formula, symmetry, method, remark, energy relative to the composition-weighted average of PbSn2HgSe4 and PbSn2ZnSe4 in their P2/m forms [meV per atom]
Pb2Sn4ZnHgSe8, C2/m, PBEsol, doubtful: the cell and its end members may not have kept one structure, 2.127